At the r2SCAN + spin-orbit coupling level, NiPdPt2 in P4/mmm shows an orbital moments (spins along c, Ni) of 0.019 μB, an orbital moments (spins along c, Pd) of 0.025 μB, an orbital moments (spins along c, Pt) of 0.088 μB, an orbital moments (spins along a, Ni) of -0.003 μB, an orbital moments (spins along a, Pd) of -0.005 μB and an orbital moments (spins along a, Pt) of 0.124 μB.

At the r2SCAN+rVV10 with HSE06 band edges level, a Mn$_\text{Sr}$ center in Sr$_{3}$Ba$_{3}$Sb$_{2}$N$_{2}$ in No. 194 (remark: further charges may be stable) shows a zero phonon line (electron capture at charge +1) of 1.13 eV, a relaxation energy (electron capture at charge +1) of 0.60 eV, a mean phonon energy (electron capture at charge +1) of 34 meV, a classical barrier to nonradiative capture (electron capture at charge +1) of 0.12 eV, an emission peak if radiative (electron capture at charge +1) of 0.54 eV and an emission width at 300 K (electron capture at charge +1) of 0.44 eV.

At the r2SCAN + spin-orbit coupling level, RuFe$_{3}$Ta$_{2}$ in No. 194 shows a magnetic anisotropy constant of -7.18 MJ/m³ and a magnetic anisotropy energy of -1.2 meV per magnetic atom.

At the r²SCAN level, the 197Au Mössbauer spectrum of Sr2Ag4AuZn3 in P-4m2 shows a quadrupole splitting (Au) of 0.90 mm/s, a field gradient Vzz (Au) of 8.45 ×10²¹ V/m² and a field gradient's asymmetry (Au) of 0.00.

According to r2SCAN+rVV10 with HSE06 band edges, Pb$_{2}$ZrTiO$_{6}$(100) [perovskite (110)] contacted by Pt$_{2}$Si(112) (remark: this method failed a lab check: a barrier's change between two metals on one substrate) has an electron barrier of 0.62 eV and a hole barrier of 2.49 eV.

At the r2SCAN + spin-orbit coupling level, Ga$_{2}$Pt$_{9}$Co in No. 123 shows an orbital moments (spins along c, Co) of 0.050 μB and an orbital moments (spins along a, Co) of 0.047 μB.

At the r²SCAN level, SrAg2GeSe2S2 in C2 shows a rms displacement at 298 K (Ag, a) of 0.181 Å, a rms displacement at 298 K (Ag, b) of 0.133 Å, a rms displacement at 298 K (Ag, c) of 0.173 Å, a rms displacement at 298 K (Sr, a) of 0.124 Å, a rms displacement at 298 K (Sr, b) of 0.158 Å and a rms displacement at 298 K (Sr, c) of 0.152 Å.

According to r2SCAN with HSE06 band edges, a Mn$_\text{In}$ center in In$_{5}$RbS$_{8}$ in No. 12 (Wyckoff position 4i (0.15, 0, 0.42), at the chemical potential limit that most favours the defect) has a formation energy with Fermi level at valence band top (charge +5) of -1.23 eV, a formation energy with Fermi level at valence band top (charge +2) of -0.09 eV, a formation energy with Fermi level at valence band top (charge +1) of -0.32 eV and a formation energy with Fermi level at valence band top (charge 0) of 0.57 eV.

At the r²SCAN level, Ir$_{2}$NiYSi$_{2}$ in No. 74 shows a field gradient Vzz (Ir) of 5.84 ×10²¹ V/m², a field gradient's asymmetry (Ir) of 0.64, a quadrupole coupling size (Ir) of 115 MHz and a highest NQR line (Ir) of 61.4 MHz.

At the r2SCAN with HSE06 band edges level, a Mn$_\text{Zn}$ center in Zn$_{4}$SeS$_{3}$ in No. 215 (growth conditions most conducive to defect formation) shows a formation energy with Fermi level at valence band top (charge +1) of 0.02 eV and a formation energy with Fermi level at valence band top (charge 0) of 0.15 eV.

At the r2SCAN + spin-orbit coupling level, Cs2RuBr2Cl4 in I4/mmm shows an orbital moments (spins along c, Ru) of 0.140 μB, an orbital moments (spins along c, Br) of 0.023 μB, an orbital moments (spins along c, Cl) of 0.007 μB and an orbital moments (spins along a, Cl) of 0.009 μB.

At the r2SCAN + spin-orbit coupling level, PdCo$_{2}$Ti$_{3}$ in No. 123 shows a magnetic anisotropy constant of -0.13 MJ/m³ and a magnetic anisotropy energy of -0.035 meV per magnetic atom.